Simulation summary

In(OH)2(H2O)-PH2 + Br2 reaction in water (In–P bond oxidation, cluster model of InP), explicit solvation by 3 extra waters, 1 molar etchant, oxidation in more than one elementary step
functional: PBE0-D3(BJ)/SMD//B3LYP-D4
remark: this method missed its lab check; includes the metal's uptake of water; the metal may hold too few waters
Gibbs energy of the reactant complex relative to the separated reactants (25 °C): -3.2 kJ/mol
Gibbs energy of the first intermediate relative to the separated reactants (with the bond whole and no new group other than water on the metal after the oxidant has split, 25 °C): -153.8 kJ/mol
Gibbs energy of the second intermediate relative to the separated reactants (with the bond whole and no new group other than water on the metal after the oxidant has split, 25 °C): -170.3 kJ/mol
Gibbs energy of the third transition state relative to the separated reactants (In-P breaks, 25 °C): -157.5 kJ/mol
Gibbs energy of the product complex relative to the separated reactants (25 °C): -308.6 kJ/mol